Calculated properties

| formula | space group | functional | remark | highest optical phonon frequency at Γ [cm-1] |
|---|---|---|---|---|
| SnCdPb6Se8 | P2/m | SevenNet-0 (machine-learned potential) | without LO-TO splitting | 145 |